Computed values

Within rev-vdW-DF2, a two-dimensional structure of BiSbSe3 is found to have an IP of 5.8 eV.

A sheet of SbGaSe2Te was studied in PBEsol+D3 (remark: doubtful), where its IP equals 4.3 eV.

Within HSE06, a two-dimensional structure of SbBiSeTe2 (parallel bilayer, Te-on-Te stacking) (remark: doubtful) is found to have an IP of 5.1 eV.

A two-dimensional structure of Sb2Se2Te (parallel bilayer, Se-on-Se stacking) was studied in r2SCAN (remark: doubtful), where its IP equals 4.6 eV.

A two-dimensional structure of PtS2 (platinum disulfide) (bilayer, one layer rotated by 180°, S directly above S) was studied in MS2, where its IP equals 6.3 eV.

Within MS2, a sheet of PtO2 (two layers, turned 180°, O over a deeper O) is found to have an IP of 7.3 eV.

A sheet of WSSe (two layers, turned 180°, S over a hollow) was studied in LDA (remark: doubtful), where its IP equals 4.7 eV.

A two-dimensional structure of Sc2SeTe2 was studied in PBE+D3(BJ) (remark: doubtful), where its IP equals 5.3 eV.